1. HfV₂Si₃C₆ [P31m, no. 157]: GGA-PBE mass density 5.161 g/cm^3, mean nearest-neighbour distance 1.934 Å, a-axis length 5.529 Å, unit-cell parameter c 5.306 Å, average of the 4 shortest interatomic distances from the V site 1.944 Å
2. TaSiGe₂ [P3m1, no. 156]: GGA-PBE mass density 6.259 g/cm^3, mean nearest-neighbour distance 2.462 Å, a-axis length 3.899 Å, unit-cell parameter c 7.138 Å, average of the 4 shortest interatomic distances from the Ta site 2.565 Å